DFT results

Formula; Symmetry; System; experiment; Functional; Remark; Result
O4 Si1 Ti1; #65; -; -; rigid-ion Morse (force field); -; lowest q = 0 optical phonon frequency ν_opt (minus sign if imaginary) 38.01 cm-1
Hg6 S5 Se1; #156; -; -; PBEsol; -; lowest q = 0 optical phonon frequency ν_opt (minus sign if imaginary) 17.22 cm-1
MgZn3GeO6; R3m; -; -; rigid-ion Morse (force field); -; lowest q = 0 optical phonon frequency ν_opt (minus sign if imaginary) 60.26 cm-1
AgAlGe; F-43m; -; -; MACE-MPA-0 (machine-learned potential); -; lowest q = 0 optical phonon frequency ν_opt (minus sign if imaginary) 103.7 cm-1
Cu3 Ga2 O6 Sc1; #12; -; -; SevenNet-0+D3(BJ) (machine-learned potential); -; lowest q = 0 optical phonon frequency ν_opt (minus sign if imaginary) 50.54 cm-1
Co3 Ge2 Si1 Ta3; #174; -; -; SevenNet-l3i5 (machine-learned potential); -; lowest q = 0 optical phonon frequency ν_opt (minus sign if imaginary) 73.31 cm-1
Al2 As2 Na1; #166; -; -; rev-vdW-DF2; -; lowest q = 0 optical phonon frequency ν_opt (minus sign if imaginary) -38.01 cm-1
O5 V1 W1; #107; -; -; PET-MAD-S 1.6 (machine-learned potential); -; lowest q = 0 optical phonon frequency ν_opt (minus sign if imaginary) -208.7 cm-1
Zn2SSe; P-4m2; -2.4% biaxial strain in the (001) plane, other dimensions held; -; PBEsol; -; "lowest q = 0 optical phonon frequency ν_opt (minus sign if imaginary) 71.61 cm-1; average high-frequency dielectric constant 6.663"
TiMoMn2; Fm-3m; -; -; PBE; -; lowest q = 0 optical phonon frequency ν_opt (minus sign if imaginary) 222.8 cm-1
Ge3Si; P-4m2; -; -; LDA; -; lowest q = 0 optical phonon frequency ν_opt (minus sign if imaginary) 75.05 cm-1
1T-TiSe2; P-3m1; +2% biaxial strain in the (0001) plane; -; LDA; -; lowest q = 0 optical phonon frequency ν_opt (minus sign if imaginary) 142.1 cm-1
Se2 W1; -; isolated sheet, at the lattice parameters of WS₂; -; PBE; -; lowest q = 0 optical phonon frequency ν_opt (minus sign if imaginary) 170.4 cm-1
Ga2SbBi; P4mm; at 6 GPa; -; vdW-DF2; doubtful: it relaxed to a cell whose proportions differ from the given one's by over 8%; lowest q = 0 optical phonon frequency ν_opt (minus sign if imaginary) 55.92 cm-1
anatase-type SnO₂; #141; +3% strain along the [001] axis, no transverse cell relaxation; unstrained SnO2 (P42/mnm): electronic permittivity 4.1 (approximate value); LDA; -; "lowest q = 0 optical phonon frequency ν_opt (minus sign if imaginary) 145.6 cm-1; average high-frequency dielectric constant 4.238"
B1 N1; #194; biaxially strained by +1% in the (0001) plane; -; rVV10; -; lowest q = 0 optical phonon frequency ν_opt (minus sign if imaginary) 35.53 cm-1